We ran r²SCAN+rVV10 on Fm-3m K2Te(111) on C2/c LuNbO4(110) and found that its work of separation is 0.72 J/m², its shortest distance across is 2.46 Å and its interface dipole is -1.09 eV.
We ran r²SCAN+rVV10 on F-43m CdS(110) on Ia-3 Y2O3(110) and found that its work of separation is 0.73 J/m², its shortest distance across is 2.17 Å and its interface dipole is 1.69 eV.